Computed values

ScS$_{2}$ (space group No. 137); r2SCAN+rVV10; calculated energy band gap: 0.00 eV